First-principles data

## hexagonal ordered VTe0.5Se1.5 (P-6m2)
r2SCAN+rVV10 results
spin polarization of the current: 89 %